Al3Hf (I4/mmm), 0.2 at.% excess Al, D022 structure
functional: RPBE + transition-state theory with r²SCAN vibrations
remark: the same calculation in r2SCAN missed its lab check on diffusion in compounds; a lower path may exist
local Arrhenius slope −k_B ∂ln D/∂(1/T) at 300 °C for net-transport, non-tracer D of Hf along c: 4.38 eV
log10 of the mass-transport (non-tracer) diffusion coefficient of Hf along the c axis in cm²/s at 100 °C: -60.6
log10 of the mass-transport (non-tracer) diffusion coefficient of Hf along the c axis in cm²/s at 300 °C: -40.1
log10 of the mass-transport (non-tracer) diffusion coefficient of Hf along the c axis in cm²/s at 400 °C: -34.4

OH-terminated anatase TiO2(001) (4.7 terminal OH nm⁻²), adsorbed product of the step O-H* + TiBr4 → O-TiBr3* + HBr, adsorbate coverage of 0.78 per nm²
functional: r²SCAN on r²SCAN+rVV10 geometries
remark: the real surface's full reconstruction is left out; the product may have lower forms
change in the vacuum energy level from the adsorbate-free to the adsorbate-covered surface: 0.45 eV

gas-phase ligand exchange Ru(CH2CHCH2)2(cod) + AlCl3 → Ru(CH2CHCH2)(cod)Cl + Al(CH2CHCH2)Cl2, cod: 1,5-cyclooctadiene
functional: r²SCAN-D4//ωB97X-D3(BJ)
remark: not checked against measurements
enthalpy of the singlet transition state for step 1 of 2 relative to the separated reactants at 298 K: 5.6 kJ/mol

SiMe3(NMe2) adsorbed on α-quartz SiO2(10-10) with 7.6 vicinal silanols per nm², coverage 0.76 per nm², intact
functional: ωB97M-V//r²SCAN+rVV10
remark: the same calculation in r2SCAN+rVV10 missed its lab check; at best metastable, as a reacted form is lower in r2SCAN+rVV10
energy of adsorption, negative when adsorption is favorable: -0.87 eV

α-Al2O3 (R-3c), Co on Al's site, net spin 0 μB at charge 0 and 1 μB at charge -1, in a metastable form at charge -1
functional: HISS
remark: a lower electronic state was found; from an extrapolated curve; such barriers missed their lab check, and real ones can be far lower
classical electron capture barrier at charge 0 from the configuration coordinate diagram: 2.13 eV

HfO2 (Pca2_1), complex of a Zr substitutional on Hf and a C substitutional on O (Zr_Hf–C_O), charge -1, spin 1/2, on the O site with 4 Hf at a mean 2.18 Å, about C1 symmetry, nucleus: O with 3 Hf at 2.08 to 2.12 Å, 4.26 Å from the atom with the most spin
functional: PBEsol on HSE06 geometries
remark: this charge is never the stable one; the electron may be partly the host's own
¹⁷O isotropic hyperfine coupling constant: -8.36 MHz
¹⁷O anisotropic HFCC A_aniso (A∥ = A_iso + 2A_aniso): -3.28 MHz
quadrupolar coupling constant χ of oxygen-17: 1.62 MHz
net spin within the atom's Voronoi cell: 0.020 electrons

diamond-cubic Ge, substitutional Zr (Zr_Ge), neutral charge state, relaxed off-site Zr configuration
functional: HSE06 (partly with r²SCAN force constants) + T-matrix
remark: not checked against measurements; from a small supercell, whose images affect the defect strongly
lowest phonon scattering resonance frequency (sharp or broad) from phase-shift analysis: 2.2 THz

a single Ni adatom at a close-packed step of V(110)
functional: DFT-PBEsol
remark: the same calculation in r2SCAN+rVV10 missed its lab check on barriers; the adatom is metastable, as it's lower once it enters or rearranges the surface
upper-terrace diffusion barrier (hopping): 0.323 eV
hop barrier for an adatom attached at the step's foot, moving along the step: 0.358 eV
step-down diffusion barrier via the hopping mechanism, relative to the upper-edge site: 1.195 eV
saddle-point energy for hopping down the step relative to the terrace-diffusion saddle point: 1.001 eV
interlayer diffusion barrier by the exchange (push-out) mechanism, from the upper step edge: 0.324 eV
Schwoebel barrier for exchange at the step edge (descent saddle less terrace saddle): 0.131 eV

solution-phase reaction SiH2F(SiH3) + H2O2 → H2O + SiHF(OH)(SiH3) (solvent: water), un-ionized molecules at 1 M in pure water, without explicit solvation
functional: PBE0-D3(BJ)/SMD//B3LYP-D4
remark: checked against only a few measurements
ΔG_rxn at 25 °C: -432.0 kJ/mol

Si(111), with one OH on each top Si atom, ordered monolayer of the aminosilane C14H16F17NSi (O-H* + R-SiMe2(NMe2) → O-SiMe2R* + HNMe2, R = 1H,1H,2H,2H-perfluorodecyl)
functional: r²SCAN+rVV10 on rev-vdW-DF2 geometries
remark: this kind of calculation missed its lab check
molecular areal density of lowest energy per molecule (candidates 2.23, 2.61 and 3.13): 2.23 molecules/nm²

elementary step Ru(CH2CHCHCH2)(CO)3* + * → Ru(CO)3* + CH2CHCHCH2* on Ru(0001)
functional: harmonic transition-state theory on RPBE//rev-vdW-DF2
remark: a ligand is bound by another atom than usual
log₁₀ of the forward rate constant k_f (s⁻¹) at 200 °C: 10.1
log₁₀ of the forward rate constant k_f (s⁻¹) at 300 °C: 10.6
log₁₀ of the forward rate constant k_f (s⁻¹) at 400 °C: 11.0
log10 of the reverse reaction rate per site in s⁻¹ at unit coverages and 300 °C: 8.5

Rh (Fm-3m), adsorbed atomic H on the (111) surface, non-reconstructed (332) vicinal, 12.3 Å terraces between close-packed type-B steps with triangular microfacets, H binding to 2 Rh on the step edge and 1 at the step bottom, H–H spacing 8.0 Å along the step
functional: DFT-PBEsol
remark: not checked against measurements
ΔE vs. lowest-energy terrace site: 0.11 eV

amorphous InZnO_x (In/Zn = 1/3), In atom (bonded to 5 O; to 4 O without the defect; 2.82 Å from the defect) at two interstitial H from a split H2 (charge 0; as one H on metal and a hydroxyl; the metals nearest to either H are Zn at 1.6 Å, Zn at 1.7 Å, Zn at 2.5 Å, Zn at 2.5 Å and In at 2.7 Å)
functional: HSE06 on r²SCAN geometries
remark: such values missed their lab check, which had only other elements; a learned potential made the glass; includes a lasting rearrangement of the glass
QCC C_Q for In-115: -151 MHz

GeSi3 (P-4m2), Pd on Si's site, an ordered alloy, on the 1c site with 4 Si neighbours at a mean 2.36 Å
functional: DD-RSH-CAM
remark: unreliable, as a larger cell changes the relaxation energy greatly; this method missed its lab check on levels
d_FC (electron capture, initial charge state +1): 0.19 eV
mean phonon energy of the q → q − 1 electron-capture transition with q = +1: 28 meV

Ta (Im-3m), free-standing 2.96 nm thick (111) film, 31 atomic layers
functional: PBEsol + non-self-consistent spin-orbit coupling on rescaled r²SCAN geometries
remark: functionals differ widely on its moments
Fermi-level DOS per atom: 1.33 states/(eV atom)

reaction SiHI3* → SiHI2* + I* on Ni-terminated δ-Ni2Si(100) (axes b < a < c) precovered with 15.3 Si per nm², cell cross-section 1.05 nm^2
functional: RPBE//rev-vdW-DF2
remark: the reactant is unbound in this method, so this means little
E_a from the adsorbed reactant: 0.28 eV